First-principles data

Within GGA-PBEsol, Zn<sub>4</sub>InGaO<sub>7</sub> [No. 194] (biaxially strained by +2.4% in the (0001) plane) (remark: doubtful) is found to have a total (electronic + ionic) dielectric constant of 11.9. CsCl-type CoSi [No. 221] (biaxially strained by -1.5% in the (001) plane) was studied in PET-OMat-S (machine-learned potential), where its lowest optical phonon frequency at Γ (imaginary shown as negative) equals 259.0 1/cm. WMoSn [No. 139] (+1% (001) biaxial strain, out-of-plane dimension fixed) was studied in HSE12s, where its computed electronic band gap equals 0.00 eV. SrCu4As2 [R-3m] was studied in r²SCAN+SOC, where its E<sub>f</sub> equals -0.41 eV/atom. Within rMGGAC, Ba<sub>2</sub>AuTlO<sub>4</sub> [No. 123] (keeping the Ba<sub>2</sub>AuInO<sub>4</sub> lattice) is found to have a strong optical absorption onset E<sub>onset</sub> at 10 μm⁻¹ of 3.384 eV, a reflectance R at λ = 589 nm of 16.01 %, a RI at 589 nm of 2.334, an extinction coefficient at 589 nm of 0.019, a RI at 193 nm of 1.838 and an extinction coefficient at 193 nm of 0.965. Within r²SCAN+rVV10, AuZnAl<sub>4</sub> [No. 141] is found to have an electronic density of states near the Fermi level (within about 0.4 eV) of 0.209 states/eV per atom. InAu<sub>2</sub>AsTe<sub>4</sub> [No. 1] was studied in GGA-PBEsol, where its atomic volume equals 30.3 Å³ per atom. Cu<sub>2</sub>B<sub>2</sub>S<sub>3</sub>Se [No. 5] (+2% (001) biaxial strain, out-of-plane dimension fixed) was studied in r²SCAN, where its average nearest-neighbor distance equals 2.067 angstrom, its minimum first-shell distance around Cu equals 2.279 angstrom and its distance from Cu to its farthest first-shell neighbor equals 2.409 angstrom. LuMoO<sub>4</sub>Br [No. 2] was studied in PET-MAD-S 1.6 (machine-learned potential), where its lowest optical phonon frequency at Γ (imaginary shown as negative) equals 51.82 1/cm. Within r²SCAN, V<sub>3</sub>Zn [No. 223] (keeping the V<sub>3</sub>Au lattice) is found to have a computed electronic band gap of 0.00 eV. Within G0W0+BSE, orthorhombic InVO<sub>4</sub> is found to have an E<sub>b</sub>^exc of the direct-exciton ground state of 1.076 eV, a first bright exciton energy E<sub>X</sub> of 4.317 eV and a real part of the complex refractive index at 589 nm with excitonic effects of 2.026. Within LMBJ, Mg<sub>3</sub>Cd<sub>2</sub>ZnTe<sub>6</sub> [No. 156] is found to have an effective mass of electrons of 0.21 m0. Sc<sub>4</sub>In<sub>2</sub>N [No. 139] was studied in MACE-MPA-0 (machine-learned potential), where its single-crystal elastic constant C11 equals 109.2 GPa, its single-crystal elastic constant C12 equals 44.41 GPa, its single-crystal elastic constant C13 equals 35.43 GPa, its single-crystal elastic constant C33 equals 123.6 GPa and its single-crystal elastic constant C44 equals -15.19 GPa. Within r²SCAN, Ba6Bi2SbBr3 [C2/m] is found to have a volumetric mass density of 5.114 g/cc, an average nearest-neighbor distance of 3.470 angstrom, a unit cell dimension a of 8.769 angstrom, a b-axis lattice constant of 15.19 angstrom, a length of lattice vector c of 8.348 angstrom and a β angle of the conventional unit cell of 110.5 deg. Cu<sub>2</sub>HgSnSTe<sub>2</sub>Se [No. 8] was studied in MS-PBEl (remark: doubtful: it includes the strain energy of another functional's geometry), where its E<sub>f</sub> equals -0.16 eV/atom. Within DFT-LDA, Mg<sub>3</sub>BeS<sub>2</sub>Se<sub>2</sub> [No. 160] is found to have a bulk modulus B<sub>0</sub> of 60 GPa. Within GGA-PBEsol, LaZn4Ag2 [I4/mmm] is found to have a single-crystal elastic constant C33 of 182.4 GPa, a single-crystal elastic constant C44 of 18.47 GPa, a Poisson's ratio ν<sub>H</sub> in the Hill approximation of 0.341, a longitudinal wave velocity of the polycrystalline aggregate of 4.006 km/s, a polycrystalline transverse sound velocity of 1.968 km/s and a θ<sub>D</sub> from elastic constants of 253.3 K. Within HSE, SrScZn<sub>4</sub> [No. 47] is found to have a lowest optical phonon frequency at Γ (imaginary shown as negative) of 81.67 1/cm. D022 VNi3 [I4/mmm] (-0.8% uniaxial strain along [001]) was studied in GGA-PBEsol, where its electronic density of states near the Fermi level (within about 0.2 eV) equals 0.652 states/eV per atom, its mean carrier speed at the Fermi energy equals 2.744 10⁵ m/s, its E(ε) − E(0) equals 0.461 meV per atom and its σ<sub>uniaxial</sub> (tensile > 0) equals -1.813 GPa. CdInAlSe3Te [P1] was studied in r²SCAN, where its distance from Al to its farthest first-shell neighbor equals 2.630 angstrom. Within HSE, Sr<sub>2</sub>Sn<sub>4</sub>Sb<sub>3</sub>As [No. 8] (remark: doubtful: the gap is so narrow that the bands may be inverted) is found to have an effective mass of electrons of 0.18 m0. Rh4Sn3Pb5 [P-43m] (-1.2% uniaxial strain along [110]) was studied in rMS-RPBEl, where its atomic volume equals 23.1 Å³ per atom. Within HSE, Rh6CuNiAl4 [I4/mmm] is found to have a computed electronic band gap of 0.00 eV. Within HSE, GeSe<sub>2</sub> [No. 20] is found to have a computed electronic band gap of 2.09 eV. In experiments on GeSe2 (amorphous), the optical gap is 2.2 eV (optical absorption). Within HSE, Cd<sub>3</sub>Mg<sub>2</sub>SSe<sub>4</sub> [No. 160] is found to have a computed electronic band gap of 1.97 eV. Within GGA-PBEsol, CaSrGe [No. 216] is found to have a single-crystal elastic constant C44 of 14.39 GPa, a Poisson's ratio ν<sub>H</sub> in the Hill approximation of 0.255, a longitudinal wave velocity of the polycrystalline aggregate of 4.202 km/s, a polycrystalline transverse sound velocity of 2.411 km/s and a θ<sub>D</sub> from elastic constants of 248.4 K. Within PET-OMat-S (machine-learned potential), Cd<sub>2</sub>SnPbPSb<sub>3</sub> [No. 1] is found to have a polycrystalline transverse sound velocity of 1.669 km/s and a θ<sub>D</sub> from elastic constants of 171.1 K. Within optB86b-vdW, B2 TiRu [No. 221] (under +6.75% shear between [001] and [110]) is found to have an electronic density of states near the Fermi level (within about 0.2 eV) of 0.264 states/eV per atom, a mean carrier speed at the Fermi energy of 7.088 10⁵ m/s, an E(ε) − E(0) of 18.11 meV per atom and a shear stress τ of 6.087 GPa. Within WC, CsNaPH [No. 156] is found to have a computed electronic band gap of 1.08 eV. Zr2N [R-3m] was studied in GGA-PBEsol, where its E<sub>f</sub> equals -1.34 eV/atom. Within SCAN+rVV10, PtAg<sub>3</sub> [No. 123] is found to have an E<sub>f</sub> of 0.01 eV/atom. Rh<sub>2</sub>PdZn<sub>3</sub> [No. 123] (biaxially strained by +0.5% in the (100) plane) was studied in PET-OMat-S (machine-learned potential) (remark: without LO-TO splitting), where its maximum zone-center phonon frequency (no LO-TO splitting) equals 213 1/cm.